Calculated properties

Compound & Symmetry & Functional & Heat of formation [eV atom⁻¹] \\
\hline
monoclinic iridium diboride & #12 & r2SCAN meta-GGA & -0.10 \\